Calculated properties

crystal, space group, case, functional, remark, result
monoclinic zirconia, -, -, r²SCAN, -, magnetic moment 0.00 μB/atom
L21 Co2FeSi, -, (331) facet, r²SCAN, -, electron work function 4.37 eV
Ti(10-10)/1L-SnO contact, -, -, r2SCAN+rVV10, the sheet didn't stay whole, rigid work of separation 5.41 J m-2; monolayer–substrate separation 1.73 Å; WF of the contact 4.04 eV; ΔE_vac on adding the sheet -0.0560 eV
CdZnTe2(100) [zincblende (110)] on top of Cu3VS4(110), -, -, r2SCAN+rVV10 with HSE06 band edges, -, valence-band edge of CdZnTe2 above that of Cu3VS4 0.332 eV; conduction-band edge of CdZnTe2 above that of Cu3VS4 -0.141 eV
In2O3(110) on top of Dy2O3(110), -, -, r2SCAN+rVV10 with HSE06 band edges, 4f levels left out, valence-band edge of In2O3 above that of Dy2O3 0.216 eV; conduction-band edge of In2O3 above that of Dy2O3 -2.67 eV
Cm AlGa3N4(010) [wurtzite (11-20)] on R-3m SnSb2Te4(0001), -, -, r2SCAN+rVV10 with HSE06 band edges, -, valence-band edge of AlGa3N4 above that of SnSb2Te4 -1.31 eV; conduction-band edge of AlGa3N4 above that of SnSb2Te4 2.21 eV
TiH2(101)/bcc W(110) interface, -, -, r2SCAN+rVV10, -, separation work 3.83 J m-2; smallest cross-interface atomic separation 1.88 Å; work function difference (TiH2 minus W) -0.885 eV
2D heterostructure antimonene/HfSe2, -, -, HSE06 with r2SCAN's spin-orbit shift, -, theoretical bandgap of HfSe2 1.13 eV; theoretical bandgap of antimonene 1.47 eV
In(101) deposited on Sr-terminated orthorhombic perovskite-type SrZrO3(010), -, -, r2SCAN+rVV10, this method failed a lab check: a work of adhesion's change between two substrates, ideal work of separation (W_sep) 0.730 J m-2; work of adhesion Wad (at most 2γ_metal) 0.727 J m-2; wetting angle 66.0 deg
Fe3Si(110)/cubic LaAlO3(110) interface, -, -, r2SCAN+rVV10, this method failed a lab check: work of separation, separation work 1.67 J m-2
LaCrO3(100)/LaGaO3(100) interface, -, -, r2SCAN+rVV10, -, separation work 3.42 J m-2; smallest cross-interface atomic separation 1.97 Å; interfacial dipole -0.284 eV
Fm-3m Ni(111) on Pm-3n Nb3Pt(111), -, -, r2SCAN+rVV10, -, separation work 4.14 J m-2; smallest cross-interface atomic separation 2.35 Å; work function difference (Ni minus Nb3Pt) 1.11 eV
ZnTiO3(0001)/Mg2Si(111) interface, -, -, r2SCAN+rVV10, -, separation work 1.61 J m-2; smallest cross-interface atomic separation 1.97 Å; interfacial dipole 0.309 eV
4H-SiC covered by a-Y2O3, -, -, dielectric-dependent PBE0, a learned potential made the glass, theoretical insulator band gap 5.46 eV
P3121 GaPO4(10-12) on P3221 SiO2(01-11), -, -, r2SCAN+rVV10, -, smallest cross-interface atomic separation 1.73 Å
cubic CuI(110)/cubic CdS(110) interface, -, -, r2SCAN+rVV10, -, separation work 0.853 J m-2; smallest cross-interface atomic separation 2.21 Å; interfacial dipole -0.102 eV
2D heterostructure YOI/WTe2, -, -, r2SCAN+rVV10 with HSE06 band edges, -, conduction-band edge of YOI above that of WTe2 1.13 eV
Pnma LaScO3(001) on Pm-3m BaZrO3(110), -, -, r2SCAN+rVV10 with HSE06 band edges, -, valence-band edge of LaScO3 above that of BaZrO3 0.159 eV; conduction-band edge of LaScO3 above that of BaZrO3 1.32 eV
"Fm-3m CaF2(110) on Pnma GdGaO3(100), fit 2", -, -, r2SCAN+rVV10 with HSE06 band edges, 4f levels left out, valence-band edge of CaF2 above that of GdGaO3 -1.63 eV; conduction-band edge of CaF2 above that of GdGaO3 2.04 eV
CaCrO4(100)/rhombohedral InSe(0001) interface, -, -, r2SCAN+rVV10, -, separation work 0.285 J m-2; smallest cross-interface atomic separation 3.07 Å; interfacial dipole 0.0580 eV
Tc3Ag/a-Al2O3 gate stack, -, -, r²SCAN, a learned potential made the glass; this method failed a lab check: effective work function on HfO₂, effective work function of the metal on the dielectric 4.06 eV
ScPd3(100)/CuBS2(110) interface, -, -, r2SCAN+rVV10, -, smallest cross-interface atomic separation 2.15 Å; interfacial dipole -0.535 eV
CuGa3As2Se2, P-4m2, -, r²SCAN, -, ε_misfit on InP(001) (best match with symmetry retained) 5.1 %; minimum matching area on InP(001) within 2% lattice mismatch 140 Å²; lattice mismatch strain with InP(001) for the best simple match that retains symmetry 5.1 %; strain ε at the optimal simple lattice match with InP(001) 5.1 %
PtCoO2(01-12)/LiRhO2(10-14) interface, -, -, r2SCAN+rVV10, -, smallest cross-interface atomic separation 1.91 Å; interfacial dipole 0.998 eV